Computed values

crystal	system	functional	remark	number of back bonds broken in the simulation cell
HF-adsorbed rutile SnO<sub>2</sub>(110) (surface density 2.3 HF nm⁻², no preadsorbed species)	1.29 nm² slab cell	r2SCAN+rVV10	sensitive to the slab's thickness	0
Br-covered Rh(100) at a coverage of 3.5 Br atoms/nm², starting from the clean surface	1.15 nm² slab cell	r2SCAN+rVV10	its electronic state is in doubt	0
Si(111), with one F on each top Si atom, after adsorbing 5.2 F per nm²	1.15 nm² cell	r2SCAN+rVV10	a rebuilt layer, which a real surface needn't reach	7
(1-102) surface of α-Al<sub>2</sub>O<sub>3</sub> with 8.2 HF per nm² adsorbed on the clean surface	1.22 nm² slab cell	r2SCAN+rVV10	-	0
restructured a-Si<sub>3</sub>N<sub>4</sub> with NH<sub>2</sub> and NH groups after substituting F for 3.4 NH<sub>2</sub> groups per nm²	1.16 nm² slab cell	r2SCAN+rVV10	a rebuilt layer, which a real surface needn't reach; one patch of a glass that a learned potential made; the starting surface has a lower form	1
reconstructed α-cristobalite SiO<sub>2</sub>(101) with NH<sub>2</sub>, after adsorbing 0.6 HF per nm²	1.63 nm² slab cell	r2SCAN+rVV10	the surface is metastable, as it has a lower form	0
initially bare W(110), after adsorbing 4.7 N per nm²	0.85 nm² cell	r2SCAN+rVV10	-	0
fluorinated anatase TiO2(101), with 5.2 terminal F and 5.2 bridging F per nm², after adsorbing 3.4 HF per nm²	1.16 nm² slab cell	r2SCAN+rVV10	a rebuilt layer, which a real surface needn't reach	5
originally bare NbN(100) in which 7.7 N per nm² were replaced by 3 F apiece	0.78 nm² slab cell	r2SCAN+rVV10	a rebuilt layer, which a real surface needn't reach; r2SCAN+rVV10's magnetism here may be an artefact; the slab may be too thin	10
4H-SiC(000-1)–H (one H per topmost C) after F substitution at 9.2 sites per nm²	0.98 nm² slab cell	r2SCAN+rVV10	a rebuilt layer, which a real surface needn't reach; on the hexagonally stacked one of this polytype's two terraces; this coverage is unstable against its neighbours, or a lower structure was missed	12
rearranged bare monoclinic ZrO<sub>2</sub>(001) after replacement of 5.6 O/nm² with 2 Br each	1.07 nm² slab cell	r2SCAN+rVV10	a rebuilt layer, which a real surface needn't reach	5
initially bare Ir(100), after adsorbing 6.8 Br per nm²	1.18 nm² cell	r2SCAN+rVV10	-	0
GaN(10-10), with one NH2 on each top Ga and one H on each top N, after replacing 2.0 NH2 per nm² by Br	0.99 nm² cell	r2SCAN+rVV10	-	0
initially bare WO<sub>3</sub>(001) (monoclinic phase) + 3.7 HBr/nm² adsorbed	1.08 nm² slab cell	r2SCAN+rVV10	-	0
F-covered Ag(111) at a coverage of 27.8 F atoms/nm², starting from the clean surface	0.86 nm² slab cell	r2SCAN+rVV10	a rebuilt layer, which a real surface needn't reach	82
chlorine-modified amorphous InGaZnO<sub>4</sub> (bare starting surface, 7.7 substitutions/nm², each replacing one O with 2 Cl)	1.16 nm² slab cell	r2SCAN+rVV10	a rebuilt layer, which a real surface needn't reach; one patch of a glass that a learned potential made	2
restructured C54 TiSi<sub>2</sub>(001) with 11.5 Br nm⁻² adsorbed on the initially bare surface	1.57 nm² slab cell	r2SCAN+rVV10	a rebuilt layer, which a real surface needn't reach	32
GaAs(110) surface carrying 17.7 adsorbed hydrogen atoms per nm², with no adsorbates beforehand	1.35 nm² slab cell	r2SCAN+rVV10	a rebuilt layer, which a real surface needn't reach	8
initially bare Nb(110), after adsorbing 3.3 O per nm²	0.92 nm² cell	r2SCAN+rVV10	-	0
initially bare cubic TaN(100), after adsorbing 7.8 O per nm²	0.77 nm² cell	r2SCAN+rVV10	a rebuilt layer, which a real surface needn't reach; r2SCAN+rVV10's magnetism here may be an artefact; the starting surface has a lower form	11
Ge(100)-(2×1) slab with one H per dimer atom, after 0.8 HF molecules per nm² are adsorbed	1.28 nm² slab cell	r2SCAN+rVV10	a rebuilt layer, which a real surface needn't reach	1